First-principles data

* Zr3Ru2Pt [P4/mmm]: r²SCAN imaginary dielectric function ε2 (interband only) at 0.5 eV 62, imaginary dielectric function ε2 (interband only) at 0.75 eV 46, imaginary dielectric function ε2 (interband only) at 1 eV 35, imaginary dielectric function ε2 (interband only) at 1.25 eV 29, imaginary dielectric function ε2 (interband only) at 1.5 eV 23, imaginary dielectric function ε2 (interband only) at 2 eV 16
* Ba3Mg2Au4In2 [P-3m1]: r²SCAN ratio of absorption cross-section to particle volume for a small sphere suspended in water at wavelengths of 400 to 700 nm 37 μm²/μm³, ratio of absorption cross-section to particle volume for a small sphere suspended in water at wavelengths of 700 to 1350 nm 6.3 μm²/μm³
* Sn2O(CN2) (tin(II) oxide carbodiimide) [Pccn]: r²SCAN shifted to the HSE06 gap index of refraction along a at a wavelength of 589 nm 2.48, real part of the refractive index for E ∥ b at 589 nm 2.87, refractive index n in the crystallographic c direction at λ = 589 nm 2.48
* Ca3Cu2Zn2As4 [P-3m1]: r²SCAN hole effective mass in the ab plane 0.17 mₑ, effective mass of holes in the c direction 2.3 mₑ
* Cs2EuBr4 [I4/mmm]: r²SCAN+rVV10 shifted to the HSE06 gap long-wavelength limit of the optical refractive index n∞ 1.64, high-frequency dielectric constant ε∞ 2.70, RI at 589 nm 1.68, birefringence in the long-wavelength limit 0.009, birefringence at 589 nm 0.019, Abbe number (νd) 21
* TiRhZnAl [F-43m]: HSE06 computed minimum direct band gap 1.41 eV, computed Eg^SOC 0.22 eV, computed minimum direct band gap with spin-orbit coupling 1.37 eV
* LaIn [Cmcm]: r²SCAN bare intraband plasma frequency ħω_p 1.96 eV, smallest principal Drude plasma energy ħω_p 1.75 eV, position of the lowest plasmon resonance 11.30 eV, solar absorptance of an opaque sample 50 %, T_vis of a 10 nm film 27 %, spectral width of the hyperbolic regime 0.00 eV
* Ca4AgZn3 [Pmm2]: r²SCAN modulus of elasticity in shear 14.9 GPa, elastic modulus (E) 39.4 GPa, Poisson's ratio ν 0.32, ρ 3.65 g/cm^3, modulus of hydrostatic compression 35.3 GPa, A^U 0.74
* PdTeBr2 [P-1]: r²SCAN+rVV10 Bader volume averaged over Pd sites 18.4 Å^3, Bader volume averaged over Te sites 25.5 Å^3, Bader volume averaged over Br sites 31.7 Å^3
* Rh3Te4 [C2/m]: r²SCAN ε′(633 nm) -2.0, imaginary part of the dielectric constant at a wavelength of 633 nm 18
* K4Mg2PbSn [Amm2]: HSE06 computed minimum direct band gap 0.53 eV, computed Eg^SOC 0.22 eV, computed minimum direct band gap with spin-orbit coupling 0.39 eV
* YRuRh2B [P4/mmm]: r²SCAN bulk modulus K 201 GPa
* Cu(OH)F (copper hydroxyfluoride) [P21/c]: r²SCAN+U+rVV10 average net Bader charge per Cu atom 1.33 e, average net Bader charge per O atom -1.21 e, average net Bader charge per H atom 0.66 e, average net Bader charge per F atom -0.78 e
* La3Tc2O10 [C2/m]: r²SCAN dNN(Tc–O) 1.85 angstrom, dNN(La–O) 2.39 angstrom
* Y3Ni2Ru [P4/mmm]: r²SCAN ε′(633 nm) -4.1, imaginary part of the dielectric constant at a wavelength of 633 nm 13
* monoclinic NiP2 [C2/c]: r²SCAN average net Bader charge per Ni atom 0.19 e, average net Bader charge per P atom -0.09 e